Calculations on Ti2VCN2 [C2] (C2 order) with GFN1-xTB (tight binding) yield a bulk modulus of 242 GPa.
With PBEsol, we obtain for Al2AsP [No. 160] a bulk modulus of 79 GPa.
With PET-OMat-S (machine-learned potential), we obtain for Zr2HfN3 [No. 71] a bulk modulus of 241 GPa.
With MACE-MPA-0 (machine-learned potential), we obtain for Ga6N5P [No. 8] a bulk modulus of 110 GPa.
Calculations on Y2CoAl8 [No. 123] with PBE yield a bulk modulus of 86 GPa.
Calculations on 4H-ZnS [No. 186] (initial space group P63mc, form 2) with MACE-MPA-0 (machine-learned potential) yield a bulk modulus of 70 GPa. When ZnS (cubic, F-43m) is measured, the bulk modulus is 78 GPa (polycrystal, 293 K, isotropic average from single-crystal data).
With PBEsol, we obtain for Sc4AlN5 [R-3m] a bulk modulus of 220 GPa.
Calculations on In6PAs5 [No. 156] with MACE-MPA-0 (machine-learned potential) yield a bulk modulus of 55 GPa.
With PET-OMat-S (machine-learned potential), we obtain for ZrFePd [No. 74] a bulk modulus of 136 GPa.
With SevenNet-l3i5 (machine-learned potential), we obtain for LiInSnO4 [No. 26] a bulk modulus of 100 GPa.
Calculations on In2GaPAs2 [No. 115] with PET-MAD-S 1.6+D3(BJ) (machine-learned potential) yield a bulk modulus of 63 GPa.
With MACE-MPA-0 (machine-learned potential), we obtain for La2FeAlO6 [Fm-3m] a bulk modulus of 163 GPa.